| Formula | Space group | System | Theory | Volume [Å3/atom] |
|---|---|---|---|---|
| Cd6ZnSTe6 | Cm | -0.5% isotropic strain within the (100) plane | Stillinger-Weber (force field) | 31.5 |